First-principles data

According to LDA, Be₂FeRuSi₂ [Amm2] (remark: doubtful: it includes the strain energy of another functional's geometry) has an excess enthalpy over a mechanical mixture of I4mm BeRuSi and I4mm BeFeSi of 35.02 meV/atom.